DFT results

## Al$_4$As$_3$Bi$_2$Ga [R3m, no. 160]
B1WC results
calculated smallest direct gap: 0.356 eV

## AsCdSbSr$_2$ [Cmc2$_1$, no. 36], +1.5% biaxial (010) strain at constant perpendicular cell length
r2SCAN meta-GGA results
remark: without LO-TO splitting
highest zone-center phonon: 159 cm-1

## Ca$_2$IN [P6$_3$/mmc, no. 194], at 1 gigapascals
HISS results
calculated band gap: 3.90 eV

## MgS$_3$Sr$_2$ [P$\bar{3}$m1, no. 164]
SCAN results
remark: doubtful: it includes the strain energy of another functional's geometry
formation energy: -2.17 eV/atom

## Br$_3$ClCsLi$_2$Rb [Amm2, no. 38]
HSE06 hybrid DFT results
mean distance from Cl to its 2 nearest neighbours: 2.445 Å

## Ag$_2$PbSTe$_2$ [Cmc2$_1$, no. 36]
DFT-LDA results
volume: 29.8 Å³/atom

## LaBiO2Se [P21/m], -1.5% uniaxial strain along [001]
r2SCAN meta-GGA results
remark: without LO-TO splitting
highest zone-center phonon: 436 cm-1

## MoO$_8$WY$_2$ [C2, no. 5]
MACE-MPA-0 (machine-learned potential) results
remark: doubtful: the cell and its end members may not have kept one structure
energy of mixing from YWO4 and YMoO4 in the C2/c structure: -2.153 meV/atom

## Co2ZnSi [Cmmm]
HSE06 hybrid DFT results
calculated band gap: 0.00 eV

## Cl$_4$Cs$_3$Fr$_3$H$_2$ [C2/m, no. 12]
r2SCAN+SOC results
remark: doubtful: it includes the strain energy of another functional's geometry
formation energy: -1.54 eV/atom

## ZrTiNi2Ge4 [P4mm], at 15 GPa
r2SCAN meta-GGA results
density of states within about 0.2 eV of the Fermi level: 0.620 states/eV per atom

## Al$_5$As$_2$Sb$_3$ [R$\bar{3}$m, no. 166], under biaxial strain of -2% in the (11$\bar{2}$0) plane
PET-OMAD-S (machine-learned potential) results
energy relative to the unstrained cell: 6.324 meV/atom
mean in-plane stress, positive in tension: -2.464 GPa

## In3Al2As3P2 [Cm]
PET-OMAD-S (machine-learned potential) results
formation energy: -0.30 eV/atom

## antiperovskite Co$_4$N, under biaxial strain of +2.4% in the (001) plane
r2SCAN meta-GGA results
volume: 10.5 Å³/atom

## Sr3STe2 [I4/mmm]
r2SCAN meta-GGA results
remark: doubtful
electron effective mass: 0.37 m_e

## Br$_6$CaCdInNa [R3, no. 146]
DFT (PBEsol) results
electron effective mass: 0.66 m_e

## Au2AsPO8 [C2], +1.2% uniaxial strain along [010]
r2SCAN meta-GGA results
lattice constant c: 7.796 Å
density: 5.873 g/cm³

## BaF$_6$Ru [R$\bar{3}$m, no. 166]
HSE06 hybrid DFT results
largest spin moment on one atom: 1.676 μB

## As$_2$Mn$_2$Sr [P$\bar{3}$m1, no. 164], with the lattice vectors of SrMn$_2$P$_2$
r2SCAN meta-GGA results
remark: doubtful: it relaxed to a cell whose proportions differ from the given one's by over 8%
lowest optical phonon at the zone centre (negative if imaginary): 97.83 cm⁻¹

## Heusler HfRu2Sn [Fm-3m]
r2SCAN+SOC results
volume: 16.4 Å³/atom

## SeZn [Fm$\bar{3}$m, no. 225], under biaxial strain of +2% in the (001) plane
HSE03 results
lowest optical phonon at the zone centre (negative if imaginary): -72.33 cm⁻¹

## CdAlB4 [Immm]
HSE06 hybrid DFT results
density of states within about 0.2 eV of the Fermi level: 0.118 states/eV per atom

## ScNiCu [Imma]
r2SCAN meta-GGA results
density of states within about 0.2 eV of the Fermi level: 0.569 states/eV per atom
Drude plasma energy (mean over directions): 4.058 eV
resistivity times mean free path, ρλ (mean over directions): 12.51 10⁻¹⁶ Ω m²

## β-O$_3$Te, uniaxial [0001] strain of -0.8%
r2SCAN meta-GGA results
mean transverse strain: 0.344 %